Calculated properties

When the (1 1 0) facet of zinc blende Si$_{0.5}$Ge$_{0.5}$ (6.0 Å film with H-terminated surfaces) is calculated with PW91, the calculated E$_g$ (direct) is 1.650 eV.
When the (0 1 0) facet of Cu$_2$GeSe$_3$ (Cc) (17.6 Å thick film) is calculated with SCAN, the EA is 4.84 eV.
When a sheet of Mo4SeS3Te4 is calculated with PET-MAD-S 1.6 (machine-learned potential) (remark: doubtful: the cell and its end members may not have kept one structure), the alloy formation energy referenced to the corresponding MoSTe and MoSeTe sheets is -3.363 meV/atom.
When the (0 1 0) facet of AsClCuGa (Cc) (3.9 Å thick film) is calculated with PET-OMAD-S (machine-learned potential), the surface energy σ is 0.22 J m⁻².
When ordered SnS$_{0.5}$Se$_{1.5}$ (Pc) is calculated with TPSS, the directionally averaged hole effective mass (harmonic mean) is 1.355 m_0.
We ran DFT (PBE) on CNZr$_2$ (P4/mmm) and found that its cell volume per atom is 12.6 Å³ per atom.
When the (1 0 0) facet of γ′-AlCu$_3$ (4.2 Å thick film) is calculated with DFT (r2SCAN) (remark: doubtful: it includes the strain energy of another functional's geometry), the surface energy σ is 1.49 J m⁻².
When Mo2C (Pbcn) is calculated with DFT-LDA, the cell volume per atom is 12.0 Å³ per atom.
We ran PBE+D3(BJ) on neutral antisite Te on the Se sublattice (Te$_\text{Se}$) (site 2 of 7) in ordered WSe$_{1.75}$Te$_{0.25}$ (P3m1) (supercell size: 36 atoms) and found that its calculated largest gap near E$_F$ is 0.703 eV and its calculated gap between the highest occupied and lowest unoccupied levels is 0.703 eV.
When YScInN$_3$ (yttrium scandium indium nitride) (I4mm) is calculated with SevenNet-0 (machine-learned potential), the C$_{44}$ is 87.35 GPa, the Poisson's ratio from the Hill-averaged bulk and shear moduli is 0.272, the polycrystalline longitudinal sound velocity is 6.796 km/s, the v$_t$ (polycrystal) is 3.805 km/s and the Debye temperature Θ$_D$ from the average sound velocity is 532.9 K.
When a thin (110)-oriented layer of GaSb (gallium antimonide) (approximately 9 Å thick, with P on the outermost Sb sites) is calculated with DFT (PBE), the EA is 4.55 eV.
We ran DFT (PBEsol) on the (010) surface of RuIrGe2 (Pmn21) (17.6 Å film) and found that its DOS within ~0.2 eV of E$_F$ is 0.485 states/eV per atom.
We ran WC on the (11-20) facet of BiMn$_2$Sb (P-6m2) (6.3 Å thick film) and found that its DOS within ~0.2 eV of E$_F$ is 0.513 states/eV per atom, its spin polarization near the Fermi level is -9.04 % and its maximum local spin moment is 4.057 Bohr magnetons.
We ran PBE0@PBE on the (1 0 0) facet of AlNO$_4$ (P2$_1$) (3.9 Å thick film) and found that its calculated energy gap is 7.93 eV.
When the neutral Tl vacancy (V$_\text{Tl}$) in RbTl$_2$Bi intermetallic (I4/mmm) (32-atom supercell at -0.8% equibiaxial strain parallel to (001), pure elements as reservoirs) is calculated with PET-OMAD-S (machine-learned potential), the defect formation energy is 0.06 eV.
When the (10-10) facet of AlN (aluminum nitride) (13.5 Å thick film) is calculated with PBE+D3, the EA is 2.86 eV. In experiments on AlN (wurtzite, P63mc), the electron affinity is 1.9 eV (298 K).
We ran DFT (PBEsol) on As$_3$Ga$_4$N (P-43m) (remark: doubtful) and found that its DOS within ~0.4 eV of E$_F$ is 0.109 states/eV per atom.
When the (1 1 0) facet of half-Heusler MnPtSb (6.5 Å thick film) is calculated with DFT (PBEsol), the mean distance to the closest neighbouring atom is 2.603 Å, the film thickness (nucleus to nucleus) is 4.703 Å and the shortest interatomic distance is 2.519 Å.
When the (11-20) facet of AsPSnZn (R3m) (6.2 Å thick film) is calculated with DFT (PBEsol) (remark: doubtful), the DOS within ~0.2 eV of E$_F$ is 0.297 states/eV per atom.
We ran MACE-MPA-0 (machine-learned potential) on the (0 0 1) facet of Ni$_3$Sn$_4$ intermetallic (C2/m) (10.2 Å thick film) and found that its surface energy σ is 0.84 J m⁻².
We ran DFT (PBE) on the (10-10) facet of ZrTi$_2$N$_3$ (zirconium titanium nitride) (P-3m1) (8.0 Å thick film) and found that its E$_{vac}$ − E$_F$ is 4.00 eV.
When a thin (10-10)-oriented layer of Zr (approximately 11 Å thick, with Nb on the outermost Zr sites) is calculated with DFT (PBE), the DOS within ~0.2 eV of E$_F$ is 1.616 states/eV per atom.
We ran DFT (PBE) on NbSiC2 (P63mc) and found that its DOS within ~0.4 eV of E$_F$ is 0.386 states/eV per atom.
When the (1 1 0) facet of zinc blende CdSe (11.0 Å thick film) is calculated with DFT (r2SCAN), the EA is 4.37 eV. When CdSe (wurtzite, P63mc) is measured, the electron affinity is 4.95 eV (300 K).
When ilmenite-type NaNbO$_3$ is calculated with DFT (PBE) (remark: doubtful: it includes the strain energy of another functional's geometry), the E$_f$ is -2.48 eV/atom. Measurements on NaNbO3 (Pbcm) find a formation enthalpy of -1315.9 kJ/mol (298 K).
We ran AM05 on a neutral Zn vacancy in wurtzite ZnO (P63mc) (36-atom cell) (remark: doubtful: the moment doesn't fit the electron count, so bands are partly filled on this k-mesh) and found that its total spin moment m$_s$ of the cell is 1.877 Bohr magnetons and its maximum local spin moment is 0.268 Bohr magnetons.
We ran DFT-LDA on a (001) film of HfO2 (about 10 Å thick, with Se for the outermost O) and found that its EA is 4.64 eV.
We ran DFT (PBEsol) on Ba3Hf2SnO9 (P4/mmm) and found that its a-axis lattice constant is 4.146 Å and its cell parameter along the c axis is 12.37 Å.
When substitutional Cu on the Pt site (Cu$_\text{Pt}$) in Mg$_2$PtSi (magnesium platinum silicide) (P6$_3$/mmc) (sublattice concentration 1/8) is calculated with DFT (r2SCAN) (remark: doubtful: it includes the strain energy of another functional's geometry), the substitution energy is 2.79 eV.
When a two-dimensional crystal of InS (indium sulfide) (P6$_3$/mmc) (1-layer-thick film) is calculated with DFT-LDA, the EA is 4.85 eV.
When the (1 0 0) facet of AuPS$_4$ (I-4) (13.1 Å thick film) is calculated with DFT (r2SCAN), the ionisation energy is 6.04 eV.
We ran DFT (r2SCAN) on a sheet of SnGeSb4Te8 (Cm) (1 layer) and found that its calculated E$_g$ (direct) is 0.426 eV.